Calculated properties

When FeSi (Pm-3m) (at 9 GPa) is calculated with HSE (remark: doubtful: the average over energy may be far from the value at the Fermi level itself, and can even change the other way), the density of states within about 0.2 eV of the Fermi level is 0.050 states/eV per atom.
When Cd4Cu (I4/mmm) (using the Au4Cu cell parameters) is calculated with GGA-PBEsol, the density of states within about 0.2 eV of the Fermi level is 0.292 states/eV per atom.
We ran GGA-PBEsol on NiAg (R-3m) and found that its density of states within about 0.2 eV of the Fermi level is 1.136 states/eV per atom, its mean Fermi velocity is 2.612 10⁵ m/s, its spin polarisation near the Fermi level is -67.33 %, its shear modulus (Hill average) is 50.71 GPa, its Young's modulus (Hill average) is 137.1 GPa and its elastic constant C11 is 250.0 GPa.
When TiAl3-type Pd3In (I4/mmm) (at 7.5 GPa) is calculated with SCAN, the density of states within about 0.2 eV of the Fermi level is 0.371 states/eV per atom and the mean Fermi velocity is 7.023 10⁵ m/s.
We ran LDA on Hf3Se2 (I4/mmm) (uniaxial [110] strain of +1.5%) and found that its density of states within about 0.2 eV of the Fermi level is 0.339 states/eV per atom, its energy relative to the unstrained cell is 3.649 meV/atom and its uniaxial stress, positive in tension is 3.823 GPa.
When VMo2CrO6 (R3) (at 6 GPa) is calculated with r²SCAN, the density of states within about 0.2 eV of the Fermi level is 0.426 states/eV per atom.
When Cu2In (Cmcm) (under 2 GPa pressure) is calculated with HSE, the density of states within about 0.2 eV of the Fermi level is 0.234 states/eV per atom.
We ran LAK on HfZrAsP (R3m) and found that its density of states within about 0.2 eV of the Fermi level is 0.124 states/eV per atom.
When TaZnAg (P4/nmm) is calculated with r2SCAN-L, the density of states within about 0.2 eV of the Fermi level is 0.572 states/eV per atom.
We ran GGA-PBEsol on SbGa2B2P5 (R3m) (at 1.5 GPa) and found that its density of states within about 0.2 eV of the Fermi level is 0.234 states/eV per atom.
When Zr3HfN4 (Pmm2) is calculated with LDA (VWN), the density of states within about 0.2 eV of the Fermi level is 0.269 states/eV per atom.
We ran SCAN on ZrNi2Sn (P6_3/mmc) (using the ZrNi2Al cell parameters) and found that its density of states within about 0.2 eV of the Fermi level is 0.675 states/eV per atom.
When In4Sn (C2/m) is calculated with HSE, the density of states within about 0.2 eV of the Fermi level is 0.419 states/eV per atom.
We ran r²SCAN on AlB2-type TiB2 (uniaxial [11-20] strain of -2.25%) and found that its density of states within about 0.2 eV of the Fermi level is 0.129 states/eV per atom, its energy relative to the unstrained cell is 9.169 meV/atom and its uniaxial stress, positive in tension is -15.53 GPa.
When IrNi2GaB (P4/mmm) is calculated with optB86b-vdW, the density of states within about 0.2 eV of the Fermi level is 0.539 states/eV per atom.
When PbGe3 (R3m) is calculated with HISS, the density of states within about 0.2 eV of the Fermi level is 0.048 states/eV per atom.